Task: estimate the DFT (PBEsol) result for RuAl (CsCl prototype), Σ3 (111)[11̄0] symmetric tilt grain boundary, Ti on Ru site (1 solute atom per 0.62 nm²) (remark: not checked against measurements).
Answer: E_seg at the most stable segregation site, relative to a substitutional site in bulk RuAl (negative if bound) -0.74 eV

Task: estimate the DFT (r2SCAN) result for S substituting for Ru at the metastable form of the coincidence interface of RuAl(110) with O-terminated α-quartz SiO2(0001) (substituting for Ru 2.6 Å from the interface plane, one solute atom per 1.26 nm², matched at 10:6 surface cells, rotated by 0°, SiO₂ strained by 1.1% and -1%) (remark: not checked against measurements; an idealized interface, with no sites tried inside the SiO2; the partner has distorted; the clean interface may be only metastable; a lower, rearranged form isn't counted; the host has moments that may be an artifact; the interface was relaxed in a higher electronic state).
Answer: solute segregation energy, referenced to a substitutional site in bulk RuAl (negative values favour segregation) -2.75 eV

Task: estimate the DFT (PBEsol) result for Mn replacing Ru at the coincidence heterointerface of RuAl(110) and the Ti-terminated (111) face of TiN (one solute per 1.64 nm² of interface, lattice-matched at 13:21 surface cells with a 11.3° twist, mismatch strain of 1.7% and -1.2% taken up by TiN) (remark: not checked against measurements; an idealized interface, with no sites tried inside the TiN).
Answer: E_seg at the most stable segregation site, relative to a substitutional site in bulk RuAl (negative if bound) 0.04 eV